First-principles data

| Compound | System | Functional | Remark | Single-point removal energy of neutral OH with no geometry optimization [eV] |
|---|---|---|---|---|
| H-capped Si0.5Ge0.5(100)-(2×1) surface (one H per dimer atom) to which 19.6 O per nm² have been added | recoil ejection of OH from the surface, T = 0 K, supercell area 1.22 nm², outward normal recoil of the whole OH species, with its O atom 1.43 Å deeper than the topmost atom and 1 O–Si bond to the surface | HSE06 on r2SCAN geometries | not checked against measurements | 5.82 |